Simulation summary

We ran GFN1-xTB (tight binding) on hexagonal ordered Si0.5Ge0.5 in P-6m2 and found that its mean atomic volume is 23.0 Å3/atom.
We ran HISS on orthorhombic MgVO3 in Cmcm (uniaxial strain ∥ [001]: -3%, transverse dimensions constant) (remark: without LO-TO splitting) and found that its highest-frequency Γ mode without LO–TO splitting is 1062 cm-1.